First-principles data

Sn4CaSrSe6 (C2/m) was studied in PBEsol, where its formation energy equals -0.96 eV/atom. Within BEEF-vdW, TaBiBa4O8 (Cmmm) is found to have a formation energy of -2.66 eV/atom. Within LDA, CaMg2NBi (P4/mmm) is found to have a formation energy of -0.88 eV/atom. Within r2SCAN+rVV10, TaCuCo4 (F-43m) is found to have a formation energy of -0.02 eV/atom. Within r2SCAN, Pb2MgS3 (P3m1) is found to have a formation energy of -0.86 eV/atom. Within PBEsol, InLi3Na2O4 (C2) is found to have a formation energy of -1.55 eV/atom. Within r2SCAN, In2B2AsP3 (P3m1) is found to have a formation energy of 0.04 eV/atom. Within r2SCAN, ZnO2 (Pa-3) is found to have a formation energy of -0.93 eV/atom. As measured, it has a formation enthalpy of -300 kJ/mol. Ga2AlCo9 (Immm) was studied in SevenNet-0 (machine-learned potential), where its formation energy equals -0.17 eV/atom. Within PET-OMat-S (machine-learned potential), RhIrW2 (P4/mmm) is found to have a formation energy of -0.22 eV/atom. CuNi3Fe2 (P4/mmm) was studied in SevenNet-l3i5 (machine-learned potential), where its formation energy equals -0.04 eV/atom. Sc3PdGa2 (P4/mmm) was studied in PBEsol, where its formation energy equals -0.74 eV/atom. Within PBEsol, MgAsO3 (R-3) is found to have a formation energy of -1.74 eV/atom. Within r2SCAN+SOC, V4As2CN (P-3m1) is found to have a formation energy of -0.75 eV/atom. Within HSE06, LaCa (P-6m2) (remark: doubtful: it includes the strain energy of another functional's geometry) is found to have a formation energy of 0.08 eV/atom. Within HSE06, WRuO5 (Amm2) is found to have a formation energy of -1.49 eV/atom. Within SCAN, ordered ZrIn0.5Al0.5 (P4/mmm) is found to have a formation energy of -0.51 eV/atom. Within HSE06, Sr2Ir3Au (R-3m) (remark: doubtful: it includes the strain energy of another functional's geometry) is found to have a formation energy of -0.27 eV/atom. InBa3N3 (P6_3/m) was studied in PET-OMat-S+D3(BJ) (machine-learned potential), where its formation energy equals -0.46 eV/atom. Within r2SCAN+rVV10, Cu3Ag2KP2 (R-3m) is found to have a formation energy of -0.14 eV/atom. Within optB88-vdW, VMoN2 (Pnnm) (remark: doubtful: it includes the strain energy of another functional's geometry) is found to have a formation energy of -1.16 eV/atom. Within LDA, As2S3 (C2/m) (remark: doubtful: it includes the strain energy of another functional's geometry) is found to have a formation energy of -0.20 eV/atom. Experiment gives As2S3 (orpiment, P21/c) a formation enthalpy of -88.7 kJ/mol (single crystal, 298 K). GaZnRu4Sc2 (P4/mmm) was studied in WC (remark: doubtful: it includes the strain energy of another functional's geometry), where its formation energy equals -0.28 eV/atom. Within PET-OMat-S (machine-learned potential), AgCsC2 (P4/mmm) is found to have a formation energy of 0.29 eV/atom.